Compound & Space group & Method & Result \\
\hline
PaRhZn & P63/mmc & r²SCAN & density ρ 12.08 g/cc; formation energy ΔEcp relative to the most competing phases -6 meV atom⁻¹; cohesive energy 4.95 eV atom⁻¹; N(EF) 0.66 per eV per atom \\
AgScS2 & R-3m & r²SCAN & density ρ 3.91 g/cc; cohesive energy 4.61 eV atom⁻¹ \\